Calculated properties

Within ωB97X-D3(BJ), gaseous Pt(CO)2(thf)⁻ (doublet, in loosely held pieces, anion of: dicarbonyl(tetrahydrofuran)platinum) is found to have a q_Hirshfeld(Pt) of -0.20 e and a spin population (Hirshfeld) of the platinum atom of 0.14.